B3-type AlN with La at 25% cation-site occupancy, stress-free, Al$_{36}$La$_{12}$N$_{48}$ SQS supercell, one configuration / r2SCAN+rVV10 / volume per cation site 25.15 Å³